First-principles data

- Al5 Pd1 (I4/mcm): DFT-PBEsol density of states within about 0.4 eV of the Fermi level 0.278 states/eV per atom